Simulation summary

- Cu2SiO4 (I41/amd), -0.75% uniaxial strain along [001]: MACE-MPA-0 (machine-learned potential) (remark: doubtful: it relaxed to a cell whose proportions differ from the given one's by over 8%) strain energy per atom 0.061 meV per atom, uniaxial stress σ (positive in tension) -0.226 GPa